formula  space group  functional  remark  energy of mixing from HfSnO4 and HfSnS4 in the P-421m structure [meV/atom]
HfSnS3O  Cm  SevenNet-l3i5 (machine-learned potential)  doubtful: the cell and its end members may not have kept one structure  50.66